- Ag9LaZn3 (P-1, #2), neutral Zn antisite on the Ag site (Zn(Ag)) (14-fold site), 26-atom supercell: DFT (r2SCAN) density of states within about 0.4 eV of the Fermi level 0.384 states/eV per atom
- AlHfPd5 (P4/mmm, #123): MS-PBEl density of states within about 0.4 eV of the Fermi level 0.239 states/eV per atom
- CoInZnZr (F-43m, #216), neutral In antisite on the Zn site (In(Zn)), 32-atom supercell: WC density of states within about 0.4 eV of the Fermi level 0.390 states/eV per atom
- Ge2BiInTe5 (P3m1): HSEsol density of states within about 0.4 eV of the Fermi level 0.247 states/eV per atom